Computed values

Compound; Symmetry; Theory; E_f [eV atom⁻¹]
Ga₂Al₄S₉; Cmc2₁; r²SCAN; -1.1
LaIr₂; Fd3̄m; r²SCAN; -0.8
ScBi; P6₃/mmc; r²SCAN; -0.8
ZnBeS₂; Pna2₁; r²SCAN; -1.1
LiCdIn₃As₄; P4̄m2; r²SCAN+rVV10; -0.4
Au3Cr7O12; P-31m; r²SCAN+U; -1.9
Ca2TiNbO6; P21/c; r²SCAN+rVV10; -3.3
YTa₃O₆; P6₃/mcm; r²SCAN; -3.0
Mg₂Ga₂WO₄(OH)₂Se₂; P3m1; r²SCAN+rVV10; -1.8
Zr3InN; Pm-3m; GGA-PBEsol; -1.0
ordered Mg₀.₅Cd₀.₅Te₂; R3̄; r²SCAN+rVV10; -0.5
hcp Ru; P6₃/mmc; r²SCAN; 0.0